{"formula": "a-InGaZnO4 obtained at a quenching rate of 270 K ps⁻¹", "case": "O atom (bonded to 1 In and 2 Ga at 1.83 to 2.17 Å), defect-free quenched configuration #6", "xc": "HSE06 on r²SCAN geometries", "remark": "such values missed their lab check; a learned potential made the glass", "oxygen-17 quadrupolar coupling C_Q [MHz]": 4.61}